formula	case	functional	remark	core-level Hf 4f7/2 binding-energy shift (relative to the substrate's own line) [eV]	initial-state part of the Hf 4f7/2 shift (relative to the substrate's own line) [eV]	final-state (screening) part of the Hf 4f7/2 shift (relative to the substrate's own line) [eV]
clean monoclinic HfO2(-111) slab	surface Hf atom (bonded to 6 O, and to 2 C of the adsorbate; 1.1 Å below the adsorbate-free surface's top heavy atom) beside intact adsorbed C2H4, θ = 0.76 nm⁻²	r2SCAN ΔSCF on r2SCAN+rVV10 geometries	its lab check passed, but had no case like this; less sure for a transition metal in a compound	0.31	0.28	0.03